Computed values

HSE06 hybrid DFT predicts that Sr4GaSn11O16 (space group P1, #1) has a ΔEf of -1.66 eV atom⁻¹.

HSE06 hybrid DFT predicts that Lu4Ta12O35S (space group Cm, #8) has a ΔEf of -3.05 eV atom⁻¹.

r2SCAN meta-GGA gives YPaO4 (space group Fd-3m, #227) a ΔEf of -4.00 eV atom⁻¹.

r2SCAN meta-GGA predicts that pentavanadium octasulfide (V5S8) (space group C2/m, #12) has a ΔEf of -1.20 eV atom⁻¹.

r2SCAN meta-GGA predicts that Hf20Nb6N27 (space group Fm-3m, #225) has a ΔEf of -1.77 eV atom⁻¹.

r2SCAN+rVV10 predicts that lithium gallium ditelluride (LiGaTe2) (space group P-4m2, #115) has a ΔEf of -0.69 eV atom⁻¹.

r2SCAN meta-GGA gives α-Ga4GeO8 a ΔEf of -2.02 eV atom⁻¹.

revTPSS gives Mg3Pt3Au2B (space group P-62m) a ΔEf of -0.55 eV atom⁻¹.

r2SCAN meta-GGA gives Sc4Os3In (space group P4/mmm, #123) a ΔEf of -0.47 eV atom⁻¹.

DFT (PBEsol) predicts that layered alpha-lithium metaaluminate has a ΔEf of -2.79 eV atom⁻¹. Experimentally, LiAlO2 (phase not stated) has a formation enthalpy of -1190 kJ/mol (298 K).

r2SCAN meta-GGA gives LaHg2Ga3 (space group Cmcm, #63) a ΔEf of -0.39 eV atom⁻¹.

HSE06 hybrid DFT predicts that Mg4Ti3O10 (space group P-1) has a ΔEf of -3.02 eV atom⁻¹.

r2SCAN meta-GGA gives Pd3AuS4 (space group P2/m, #10) a ΔEf of -0.35 eV atom⁻¹.

r2SCAN+U predicts that SrLa15Ni8O32 (space group Cm, #8) has a ΔEf of -3.00 eV atom⁻¹.

r2SCAN meta-GGA gives Nb4Fe5Al3 (space group R-3m, #166) a ΔEf of -0.23 eV atom⁻¹.

r2SCAN+U gives Tl2Ba5Mn5(SO4)12 (space group P2) a ΔEf of -2.05 eV atom⁻¹.

r2SCAN meta-GGA predicts that Mg3Ga2P4 (space group R-3m) has a ΔEf of -0.46 eV atom⁻¹.

r2SCAN meta-GGA gives CsScO2 (space group Pna2_1, #33) a ΔEf of -2.92 eV atom⁻¹.

r2SCAN meta-GGA predicts that B27 iron monoboride has a ΔEf of -0.25 eV atom⁻¹. Experimentally, it has a formation enthalpy of -71.2 kJ/mol (orthorhombic).

r2SCAN meta-GGA predicts that Cu3AuAl4O8 (space group R-3m, #166) has a ΔEf of -2.24 eV atom⁻¹.

r2SCAN+D4 gives LaGeSe3 (space group P2_1/c, #14) a ΔEf of -1.27 eV atom⁻¹.

r2SCAN+rVV10 predicts that mercury indium selenide (HgIn2Se4) (space group Fd-3m, #227) has a ΔEf of -0.57 eV atom⁻¹.

r2SCAN meta-GGA gives Re16CuB24 (space group P-3m1, #164) a ΔEf of -0.24 eV atom⁻¹.

r2SCAN+rVV10 predicts that Ag8Hg3RhSn4Te8Se8 (space group C2, #5) has a ΔEf of -0.17 eV atom⁻¹.

r2SCAN+U gives Ti3SnNb2O13 (space group P2/m) a ΔEf of -2.92 eV atom⁻¹.

r2SCAN meta-GGA predicts that L21 Mn2TiSi has a ΔEf of -0.41 eV atom⁻¹.

r2SCAN+rVV10 gives CaAl2Se4 (space group I-4) a ΔEf of -1.35 eV atom⁻¹.

r2SCAN+rVV10 predicts that K3AgSn3Se8 (space group P4/nbm) has a ΔEf of -0.79 eV atom⁻¹.

r2SCAN meta-GGA predicts that HfV26C27 (space group Fm-3m) has a ΔEf of -0.53 eV atom⁻¹.

r2SCAN meta-GGA gives Li4CdGe2TeSe6 (space group Cc, #9) a ΔEf of -0.86 eV atom⁻¹.

r2SCAN meta-GGA predicts that HfZr2CTe (space group Pnma, #62) has a ΔEf of -0.72 eV atom⁻¹.

r2SCAN meta-GGA gives KBa4Sr3Ir4Ta4O24 (space group P-43m, #215) a ΔEf of -2.60 eV atom⁻¹.